DFT results

Within ωB97M-V//ωB97X-D3(BJ), the gas-phase dissociative electron attachment e⁻ + Mo(NtBu)Me2 → MoMe2⁻ + NtBu (remark: not checked against measurements; a ground state's spin is unsure) is found to have a 0 K thermochemical limit for the reaction of 3.89 eV.